Within RPBE, a LiBC₅(010) slab (space group Amm2) (t_film = 7.6 Å) (remark: doubtful: it includes the strain energy of another functional's geometry) is found to have a surface energy of 2.99 J/m2.
La₃Pd₂ (space group R3̄) was studied in SevenNet-l3i5 (machine-learned potential), where its bulk modulus equals 44 GPa.